{"compound": "Au2SnBi", "space_group": "Pmmn, orthorhombic", "method": "r2SCAN+rVV10", "nearest neighbours (Au–Au) [Å]": 2.78, "nearest neighbours (Au–Sn) [Å]": 2.83, "nearest neighbours (Au–Bi) [Å]": 3.00}
{"compound": "BaGaTaO5", "space_group": "C2/c, monoclinic", "method": "r²SCAN", "nearest neighbours (Ga–O) [Å]": 1.85, "nearest neighbours (Ta–O) [Å]": 1.96, "nearest neighbours (Ba–O) [Å]": 2.62}
{"compound": "NaAu2Ga4", "space_group": "Pnma", "method": "r²SCAN", "nearest neighbours (Ga–Ga) [Å]": 2.50, "nearest neighbours (Au–Ga) [Å]": 2.62, "nearest neighbours (Na–Au) [Å]": 3.16}
{"compound": "K2TlGdI6", "space_group": "C2, monoclinic", "method": "r2SCAN+rVV10", "nearest neighbours (Gd–I) [Å]": 3.06, "nearest neighbours (Tl–I) [Å]": 3.39, "nearest neighbours (K–I) [Å]": 3.45}
{"compound": "C14H20N6O8S2Zn", "space_group": "P-1", "method": "r2SCAN+rVV10", "nearest neighbours (Zn–N) [Å]": 2.09}
{"compound": "MnNiRh2", "space_group": "I-4m2, tetragonal", "method": "r²SCAN", "nearest neighbours (Mn–Rh) [Å]": 2.61, "nearest neighbours (Ni–Rh) [Å]": 2.61}
{"compound": "LaAu2Ga3", "space_group": "P6/mmm", "method": "r²SCAN", "nearest neighbours (Au–Ga) [Å]": 2.72, "nearest neighbours (La–Au) [Å]": 3.23}
{"compound": "ordered Ta0.8Nb0.2", "space_group": "I4/m, tetragonal", "method": "r²SCAN", "nearest neighbours (Ta–Nb) [Å]": 2.84}